[DFT (r2SCAN)] Ba2MgZn3Ge4 (space group P-4m2): Drude plasma frequency = 4.56 eV, Fermi-surface rms average of vF = 9.07 ×10⁵ m/s, product of resistivity and mean free path = 23.7 ×10⁻¹⁶ Ω m², ħω_p,min = 1.40 eV, ħω_p (max) = 5.49 eV, ρ0λ along the best axis = 16.7 ×10⁻¹⁶ Ω m²
[DFT (r2SCAN)] orthorhombic Al₂Sr₃N₄ (space group Pnna): per-atom electron population of the occupied Al(3p) states = 0.9, occupied Al 3p band center relative to the valence band maximum = -2.61 eV, per-atom electron population of the occupied N(2p) states = 4.7, occupied N 2p band center relative to the valence band maximum = -1.65 eV
[DFT (r2SCAN)] LaP3O9 (space group C2221): modulus of elasticity in shear = 26.5 GPa, Young's modulus E = 70.4 GPa, lateral contraction ratio ν = 0.33, volumetric mass density = 3.42 g/cm3, bulk modulus = 66.5 GPa, universal elastic anisotropy index = 2.3 [experimental value: LaP3O9 (amorphous): density = 3.26 g/cm³ (melt-quenched glass)]
[r²SCAN+U shifted to the HSE06 gap] NaGd2WO6 (space group C2/m): RI (λ = 589 nm, close to the ac-plane normal) = 2.20, refractive index (589 nm, 5° from c) = 2.22, refractive index at 589 nm nearly parallel to a* = 2.31
[r²SCAN+rVV10 shifted to the HSE06 gap] trigonal NpKCl₆ (space group P3̄1c): ordinary refractive index at 589 nm = 1.88, refractive index for 589 nm light polarised parallel to the c-axis = 1.85
[DFT (r2SCAN)] In3Ga2 (space group P4/mbm): cell volume per atom = 23.4 Å3/atom
[DFT (r2SCAN)] CaLa2ThN4 (space group I4/mmm): effective mass of electrons in the (001) plane = 0.27 mₑ, conduction-band effective mass along c = 1.7 mₑ
[r²SCAN+U] hexagonal KPuO₅C (space group P6₃/mmc): E_f = -2.49 eV per atom
[r²SCAN+U] monoclinic V₈ZnMg₃O₁₆ (space group C2): C44 = 91.5 GPa, C55 = 76.7 GPa, C66 = 91.9 GPa, C15 = -2.1 GPa, C25 = 0.0 GPa, C35 = 2.0 GPa
[DFT (r2SCAN)] tetragonal CoCaN (space group P4/mmm): Pugh's ratio B/G = 1.70, speed of sound (longitudinal) = 6.67 km s⁻¹, shear wave velocity = 3.83 km s⁻¹, average sound speed v_avg = 4.25 km s⁻¹, Debye temperature TD = 513 K, minimum lattice thermal conductivity = 1.3 W/m-K
[DFT (r2SCAN)] tetragonal SnNi₅Ge (space group P4/mmm): per-atom electron population of the occupied Ge(4s) states = 1.5, Ge 4s-band center vs. EF (occupied states) = -9.83 eV, per-atom electron population of the occupied Ge(4p) states = 3.3, Ge 4p-band center vs. EF (occupied states) = -4.10 eV
[r²SCAN+U] orthorhombic Ti₂Ba₂O₅ (space group Imma): average Bader volume per Ba atom = 22.6 Å^3, average Bader volume per Ti atom = 11.0 Å^3, average Bader volume per O atom = 13.6 Å^3
[r²SCAN+U] AgPuRuO6 (space group C2/c): E_f = -1.62 eV per atom
[DFT (r2SCAN)] tetragonal Ir₃Co (space group I4/mmm): nearest-neighbour bond length d(Co–Ir) = 2.67 Å, smallest iridium–iridium separation d_min = 2.67 Å
[DFT (r2SCAN)] cubic Zn₂₀Ru₂Dy (space group Fd3̄m): nearest-neighbour bond length d(Ru–Zn) = 2.49 Å, smallest zinc–zinc separation d_min = 2.61 Å, nearest-neighbour bond length d(Dy–Zn) = 3.04 Å
[DFT (r2SCAN)] cubic W₄AlS₈ (space group F4̄3m): imaginary part of the dielectric constant due to interband transitions at 3 eV = 8.7, imaginary part of the dielectric constant due to interband transitions at 5 eV = 11